{"formula": "Y5Ir4Zn", "sg": "P4/mmm", "xc": "DFT (r2SCAN)", "sizes of spin moments (with spin-orbit coupling, Ir) [μB]": 0.22}
{"formula": "monoclinic Li₂NiP₄O₁₂", "sg": "Cc, monoclinic", "xc": "r2SCAN+U", "formation energy [eV/atom]": -2.38}